Simulation summary

1. LuNb2ScSi2 in P4mm: PET-MAD-S 1.6 (machine-learned potential) energy of mixing from ScNbSi and LuNbSi in the P4/nmm structure 4.449 meV/atom